{"formula": "LaSeO₃F", "sg": "P-1, no. 2", "xc": "GGA-PBEsol", "mean electron mass [m_e]": 2.73}
{"formula": "SbAt3", "sg": "R-3", "case": "sheet, 3 layers", "xc": "r2SCAN+D3(BJ)", "mean electron mass [m_e]": 0.25}